Computed values

With r²SCAN, we obtain for a neutral Ti vacancy (site 3 of 4) in Ti6InBi (space group Amm2) (32-atom cell) a density of states within about 0.4 eV of the Fermi energy of 1.173 states/eV per atom.

Calculations on Sb substituting for Sn in a sheet of InSnTe (1 in 8) with GGA-PBEsol yield a substitution energy E$_{sub}$ of 0.5 eV.

Calculations on orthorhombic iron(II) disulfide with r²SCAN yield a computed width of the largest electronic gap close to E$_F$ of 1.298 eV and a computed ε(lowest unoccupied) − ε(highest occupied) of 1.298 eV.

With HSE, we obtain for the (10-11) surface of W7Co6 (space group R-3m) (4.1 Å film) (remark: doubtful: it includes the strain energy of another functional's geometry) a surface energy per unit area of 3.7 J/m2.

With HSE, we obtain for a Bi$_\text{Te}$ center (3-fold site) in AgTe$_3$I (space group #53) (1 out of 24) a computed width of the largest electronic gap close to E$_F$ of 1.222 eV and a computed ε(lowest unoccupied) − ε(highest occupied) of 0.000 eV.

Calculations on a (10$\bar{1}$0) slab of Mg$_3$Pt$_2$PdGa$_3$ (space group #189) (film thickness 6.0 Å) with r²SCAN yield a surface energy per unit area of 1.3 J/m2.

With HSE, we obtain for Mg$_2$CrFeAl$_2$O$_8$ (space group #44) (remark: not the ground state) a mean atomic volume of 10 Å3/atom.

Calculations on BaGdS$_2$ (space group #12) with GGA-PBEsol yield a mean atomic volume of 25 Å3/atom.

Calculations on Li$_4$Si$_2$Se$_3$S$_3$ (space group #1) with TASK yield a hole conductivity effective mass (directional harmonic mean) of 0.997 m₀.

With r²SCAN, we obtain for ordered Ta$_{0.5}$Nb$_{0.5}$P (space group #7) a unit-cell parameter a of 4.709 Å, a b lattice parameter of 9.418 Å, a unit-cell parameter c of 6.185 Å and a conventional unit cell angle β of 112.4 degrees.

Calculations on an As$_\text{Si}$ center in CaAl$_2$Si$_2$ (space group #194) (1 out of 12) with GGA-PBEsol yield a substitution energy E$_{sub}$ of -0.9 eV.

Calculations on Hf$_2$As (space group #129) with TPSS yield a mean atomic volume of 19 Å3/atom.